Simulation summary

[MACE-MPA-0 (machine-learned potential)] Ta2NbC3 (P-3m1): Hill-averaged shear modulus GH = 204.0 GPa, isotropic Young's modulus in the Voigt–Reuss–Hill (VRH) scheme = 516.2 GPa, elastic constant C11 = 625.4 GPa, elastic constant C12 = 218.4 GPa, elastic constant C13 = 253.6 GPa, elastic constant C33 = 597.9 GPa
[GFN1-xTB (tight binding)] GeSi8C (Imm2), under +1.12% shear between [010] and [100]: ΔE vs. the undeformed cell = 0.280 meV per atom, stress in shear = 0.409 GPa